Simulation summary

alpha-quartz silica, N on the O site, global-minimum configuration found for each charge state / HSE06 (remark: not checked against measurements) / charge-state transition level (+1/0) referenced to the VBM: 1.34 eV / d(E_T − E_V)/dp, +1/0 level: -5 meV/GPa / pressure coefficient of E_C − ε(+1/0): 110 meV/GPa
HfZrO4 (HZO) (space group P2_1), Y on the Zr site, alloy with ordered site occupancies / r²SCAN with HSE06 band edges + a polaron self-interaction correction (remark: a charge may not be stable; less sure for a partly filled d or f shell; the host's gap may be too narrow; the carriers probably lie mostly on the host's atoms; this method missed its lab check) / charge-state transition level (0/-1) referenced to the VBM: 0.76 eV / charge-state transition level (0/-1) under the CBM: 4.94 eV
beta-silicon nitride, Na on the Si site / r²SCAN with HSE06 band edges (remark: an unsure finite-size correction; the host's gap may be too narrow) / charge-state transition level (-2/-3) referenced to the VBM: 2.61 eV / charge-state transition level (-2/-3) under the CBM: 3.16 eV
diamond cubic silicon (space group Fd-3m), Zn on a lattice site next to Ni in an interstitial position, total spin moment of 2 μB in the 0 charge state and 1 μB in the -1 charge state / HSE06 (remark: the spin is unsure) / charge-state transition level (0/-1) referenced to the VBM: 0.63 eV / charge-state transition level (0/-1) under the CBM: 0.51 eV
iron interstitial embedded in the layer of an unsupported 2H-WSe2 monolayer / r²SCAN+rVV10+SOC (remark: the same atoms are lower as another defect; such values missed their lab check) / charge-state transition level (+2/+1) referenced to the VBM: -0.75 eV / charge-state transition level (+2/+1) under the CBM: 2.16 eV / vacuum-referenced (+2/+1) charge transition level: -5.84 eV / charge-state transition level (+1/0) referenced to the VBM: 0.33 eV / charge-state transition level (+1/0) under the CBM: 1.09 eV / vacuum-referenced (+1/0) charge transition level: -4.76 eV
Si2ON2 (disilicon dinitride oxide) (space group Cmc2_1), As on the O site / G0W0@r²SCAN + r²SCAN relaxation energies (remark: an unsure finite-size correction; the host's gap may be too narrow; not converged with the cell's size; not checked against measurements) / charge-state transition level (+3/+2) referenced to the VBM: 0.94 eV / charge-state transition level (+2/+1) referenced to the VBM: 1.05 eV
Li adatom on free-standing monolayer 2H-MoS2 / dielectric-dependent range-separated hybrid r²SCAN (remark: depends on the cell's size; a carrier spreads over the cell; such values missed their lab check) / charge-state transition level (+1/0) referenced to the VBM: 2.02 eV / charge-state transition level (+1/0) under the CBM: 0.73 eV / vacuum-referenced (+1/0) charge transition level: -4.64 eV
monoclinic gallium oxide, N in an interstitial position, spin magnetic moments of 2 and 1 μB in charge states +1 and 0, respectively, metastable in charge state +1 / HISS (remark: this method missed its lab check) / charge-state transition level (+1/0) referenced to the VBM: 2.69 eV / charge-state transition level (+1/0) under the CBM: 2.70 eV
rutile tin dioxide (space group P4_2/mnm), Ga on the Sn site, global-minimum configuration found for each charge state / DD-r²SCAN (remark: not checked against measurements) / charge-state transition level (0/-1) referenced to the VBM: 1.32 eV / d(E_T − E_V)/dp, 0/-1 level: -6 meV/GPa / pressure coefficient of E_C − ε(0/-1): 59 meV/GPa
substrate-free 1L 1T-SnS2 containing an intralayer C interstitial / rev-vdW-DF2 (remark: depends on the cell's size; the same atoms are lower as another defect; such values missed their lab check) / charge-state transition level (+1/0) referenced to the VBM: 0.95 eV / charge-state transition level (+1/0) under the CBM: 0.54 eV / vacuum-referenced (+1/0) charge transition level: -6.00 eV / charge-state transition level (0/-1) referenced to the VBM: 2.04 eV / charge-state transition level (0/-1) under the CBM: -0.56 eV / vacuum-referenced (0/-1) charge transition level: -4.91 eV
single hydrogen atom adsorbed on a suspended MoSi2N4 monolayer / rev-vdW-DF2 (remark: depends on the cell's size; one charge is never the lowest in HSE06 (negative U); such values missed their lab check) / charge-state transition level (0/-1) referenced to the VBM: 0.62 eV / charge-state transition level (0/-1) under the CBM: 1.14 eV / vacuum-referenced (0/-1) charge transition level: -4.96 eV
rutile GeO2 (space group P42/mnm), interstitial Ta / DD-RSH-CAM (remark: a lower state may be missing; spin-orbit coupling matters here, and is left out; less sure for a partly filled d or f shell; the host's gap may be too wide; this method missed its lab check) / charge-state transition level (+3/+1) referenced to the VBM: 4.43 eV / charge-state transition level (+3/+1) under the CBM: 0.80 eV
ZrO2 (zirconia) (space group Pca2_1), Mn in an interstitial position / DD-RSH-CAM (remark: a lower state may be missing; less sure for a partly filled d or f shell; a charge may not be stable; the carriers may be the host's own; this method missed its lab check) / charge-state transition level (-2/-3) referenced to the VBM: 5.94 eV / charge-state transition level (-2/-3) under the CBM: 0.53 eV
zinc blende indium phosphide, Ga on the P site, spin magnetic moments of 0 and 1 μB in charge states +4 and +3, respectively, metastable in charge state +3 / HSE06 (remark: it has rearranged away from the named sites; one charge is never the lowest (negative U)) / charge-state transition level (+4/+3) referenced to the VBM: 0.36 eV / charge-state transition level (+4/+3) under the CBM: 0.99 eV
ScAl7N8 (space group Cm), interstitial Ni, an ordered alloy / HSE06 (remark: a lower state may be missing; less sure for a partly filled d or f shell; the host's gap may be too narrow; this method missed its lab check) / charge-state transition level (+2/+1) referenced to the VBM: 2.01 eV / charge-state transition level (+2/+1) under the CBM: 3.37 eV / charge-state transition level (+1/0) referenced to the VBM: 3.09 eV / charge-state transition level (+1/0) under the CBM: 2.29 eV / charge-state transition level (0/-1) referenced to the VBM: 5.04 eV / charge-state transition level (0/-1) under the CBM: 0.34 eV
rhombohedral lanthanum aluminate (space group R-3c), Si on the Al site / r²SCAN with HSE06 band edges + a hydrogenic model with r²SCAN's band mass (remark: r2SCAN misplaces the host's 4f levels; the host's gap may be too narrow; this method missed its lab check) / charge-state transition level (+1/0) referenced to the VBM: 5.30 eV / charge-state transition level (+1/0) under the CBM: 0.01 eV
zinc blende GeSi (space group F-43m), Ni on the Si site / G0W0@r²SCAN + r²SCAN relaxation energies (remark: less sure for a partly filled d or f shell; a charge may not be stable; not converged with the cell's size; not checked against measurements) / charge-state transition level (-1/-2) referenced to the VBM: 1.20 eV
4H-silicon carbide, Ta on the C site, substitutional site 2a, coordination number 4 with Si ligands, mean bond length at the site 1.89 Å / HSE06 (remark: spin-orbit coupling matters here, and is left out; less sure for a partly filled d or f shell; the host's gap may be too narrow) / charge-state transition level (0/-1) referenced to the VBM: 2.77 eV / charge-state transition level (0/-1) under the CBM: 0.37 eV
monoclinic hafnium oxide, N on the O site, O site, CN = 3 (Hf), d_avg = 2.08 Å, M = 1 μB (q = +4), 0 μB (q = +3), metastable at q = +3 / DD-r²SCAN (remark: it has rearranged away from the named sites; one charge is never the lowest (negative U)) / charge-state transition level (+4/+3) referenced to the VBM: 2.12 eV / charge-state transition level (+4/+3) under the CBM: 4.46 eV
wurtzite gallium nitride, W in an interstitial position, spin magnetic moments of 0 and 1 μB in charge states +4 and +3, respectively, metastable in charge state +3 / HISS (remark: this method missed its lab check) / charge-state transition level (+4/+3) referenced to the VBM: 1.72 eV / charge-state transition level (+4/+3) under the CBM: 2.34 eV
zinc-blende GaAs (space group F-43m), P on Ga's site, net spin 1 μB at charge +1 and 0 μB at charge 0, in a metastable form at charge 0 / DD-r²SCAN (remark: the same atoms are lower as another defect) / charge-state transition level (+1/0) referenced to the VBM: 0.97 eV / charge-state transition level (+1/0) under the CBM: 0.38 eV
interstitial Ru in amorphous Al2SiO5, averaged over the lowest-energy site in each cell / r²SCAN (remark: not checked against measurements; a learned potential made the glass) / charge-state transition level (+3/+2) referenced to the VBM: 0.64 eV / charge-state transition level (+2/+1) referenced to the VBM: 1.70 eV / charge-state transition level (+1/0) referenced to the VBM: 2.30 eV / charge-state transition level (0/-1) referenced to the VBM: 3.46 eV
diamond-cubic Ge (space group Fd-3m), Mn on Ge's site, net spin 4 μB at charge -1 and 5 μB at charge -2 / HSE06 / charge-state transition level (-1/-2) referenced to the VBM: 0.38 eV / charge-state transition level (-1/-2) under the CBM: 0.41 eV; vs lab value: Ge (Fd-3m): defect level above the valence band 0.42 eV (for Mn, acceptor, second of two levels), defect level below the conduction band 0.37 eV (for Mn, double acceptor, second level (-/2-))
boron interstitial embedded in the layer of an unsupported 2H-WS2 monolayer / HSE06 (remark: the same atoms are lower as another defect; such values missed their lab check) / charge-state transition level (+1/0) referenced to the VBM: 1.24 eV / charge-state transition level (+1/0) under the CBM: 1.12 eV / vacuum-referenced (+1/0) charge transition level: -4.88 eV / charge-state transition level (0/-1) referenced to the VBM: 1.65 eV / charge-state transition level (0/-1) under the CBM: 0.72 eV / vacuum-referenced (0/-1) charge transition level: -4.47 eV